First-principles data

## AcHO$_{2}$(1 0 0) (P2$_{1}$, No. 4), 8.5 Å thick film
DFT-PBEsol results
ionization potential: 4.48 eV

## HfS$_{2}$Cl$_{2}$, tellurium incorporated on the chlorine sublattice in a sheet, on 1 of 12 sublattice sites
DFT (r2SCAN) results
ionization potential: 6.25 eV

## K$_{2}$PuCl$_{6}$(1 1 0) (C2/m, No. 12), 17.6 Å thick film
DFT-PBEsol results
ionization potential: 5.70 eV

## Ca$_{2}$MgPAs(1 0 0) (Cmc2$_{1}$, No. 36), 8.4 Å thick film
HISS results
ionization potential: 4.19 eV

## chalcopyrite zinc tin nitride(1 1 0), 6.7 Å thick film
r²SCAN+SOC results
ionization potential: 5.59 eV

## Te$_{2}$As$_{2}$Se, two-dimensional crystal
DFT-PBEsol results
ionization potential: 4.90 eV

## CsHO (Pnma), (100) surface, 8.8 Å film
DFT (r2SCAN) results
ionization potential: 3.77 eV

## Pb$_{3}$Sn$_{2}$Se$_{2}$Te$_{3}$(1 1 0) (C2/m, No. 12), 8.3 Å thick film
rSCAN results
ionization potential: 4.83 eV

## Ca2Ge3O8 (C2/m), (110) surface, 5.1 Å film
DFT (r2SCAN) results
ionization potential: 7.24 eV

## Ge6SiC (Cm), (010) surface, 7.5 Å film
DFT (r2SCAN) results
ionization potential: 4.82 eV

## ZnIn2GeN4 (I-42m), (100) surface, 11.9 Å film
hybrid DFT (HSE06) results
ionization potential: 6.19 eV

## YScN$_{2}$(0 0 1) (I4$_{1}$/amd, No. 141), 11.6 Å thick film
hybrid DFT (HSE06) results
ionization potential: 3.73 eV

## WTiO4 (Pmc21), (110) surface, 3.6 Å film
DFT (r2SCAN) results
ionization potential: 4.97 eV

## CdHg$_{3}$Se$_{2}$Te$_{2}$(11-20) (R3m, No. 160), 6.7 Å thick film
DFT-PBEsol results
ionization potential: 5.13 eV

## Ga4AlSb5 (I-4), (100) surface, 4.8 Å film
DFT-PBEsol results
ionization potential: 4.53 eV

## NaAcTe2 (R-3m), (11-20) surface, 7.1 Å film
hybrid DFT (HSE06) results
ionization potential: 4.48 eV

## RbSrCl2Br (P4/mbm), (101)-oriented surface, film 4.7 angstroms in thickness
rMS-RPBEl results
ionization potential: 6.88 eV

## LiH$_{2}$N (C2/c, No. 15), two-dimensional crystal, 1 monolayer
HISS results
ionization potential: 5.77 eV

## AuAlS2 (C2/c), (001) surface, 8.8 Å film
DFT (r2SCAN) results
ionization potential: 5.91 eV

## BiScTe$_{3}$ (R3m, No. 160), two-dimensional crystal, 1 monolayer
LDA+SOC results
remark: doubtful
ionization potential: 5.15 eV

## HfZrAs2S2 (Imm2), (100) surface, 3.6 Å film
optB88-vdW results
ionization potential: 4.16 eV

## In4S2Se3Te, sheet
PBEsol+D3 results
remark: doubtful
ionization potential: 5.65 eV

## SnGe4S2Se3 (R3m), (11-20) surface, 5.9 Å film
DFT (LDA) results
remark: doubtful: the cells may differ in a second way, such as a distortion that only some of them made, so their differences needn't come from the stated change
ionization potential: 4.91 eV

## Sr$_{2}$OsH$_{6}$(1 1 0) (Fm-3m, No. 225), 8.0 Å thick film
DFT (r2SCAN) results
ionization potential: 3.83 eV

## InGa$_{4}$AlSb$_{6}$(0 1 0) (Cm, No. 8), 19.6 Å thick film
DFT (r2SCAN) results
ionization potential: 4.75 eV

## Fr$_{2}$NaAsBr$_{6}$(1 1 0) (Fm-3m, No. 225), 15.6 Å thick film
DFT (r2SCAN) results
ionization potential: 6.33 eV

## CaPS$_{3}$ (R-3, No. 148), two-dimensional crystal, 2 ML
HSE06+D3 results
ionization potential: 7.54 eV

## In$_{2}$TeMoO$_{8}$(0 1 0) (Cmmm, No. 65), 6.9 Å thick film
DFT (r2SCAN) results
ionization potential: 5.78 eV

## pyrite-type SiN$_{2}$(1 1 0), 6.3 Å thick film
DFT (r2SCAN) results
ionization potential: 5.82 eV

## Cu$_{2}$ZrSSeTe(0 0 1) (C2/m, No. 12), 21.1 Å thick film
DFT-PBEsol results
ionization potential: 4.17 eV

## CsScS2 (P63/mmc), (11-20) surface, 9.6 Å film
DFT (r2SCAN) results
ionization potential: 4.08 eV

## Ba3GeO (Pnma), (100) surface, 7.5 Å film
r²SCAN+rVV10 results
ionization potential: 1.91 eV